compound, space group, theory, result
C12H10CuN4O11, P-1, r2SCAN+rVV10, average volume of copper atoms by Bader partitioning 10.4 Å³; average volume of carbon atoms by Bader partitioning 9.2 Å³; average volume of oxygen atoms by Bader partitioning 15.7 Å³; average volume of nitrogen atoms by Bader partitioning 9.3 Å³; average volume of hydrogen atoms by Bader partitioning 3.8 Å³
Mg14HfBi, P-6m2, r2SCAN, wavelength of the dip in R(λ) 580 nm; reflectance at the dip 73 %